Computed values

SiO2(101) (α-cristobalite, single SiOH: 4.9 nm⁻²), surface O atom (bonded to Si, and to Hf of the adsorbate; 0.3 Å below the adsorbate-free surface's top heavy atom) beside the adsorbed product of the step O-Hf(OMe)3* + H2O → O-Hf(OH)(OMe)2* + MeOH (earlier: Hf(OMe)4 monomer binds at O-H and loses OMe as MeOH), coverage 0.61 per nm² | PBEsol ΔSCF on r²SCAN+rVV10 geometries (remark: its lab check passed, but had no case like this; the product may have lower forms) | O 1s XPS peak position on a binding-energy scale zeroed at the adsorbate-free surface's vacuum level and calibrated with one measured line 537.03 eV | O 1s relative binding energy (substrate line set to zero) -0.91 eV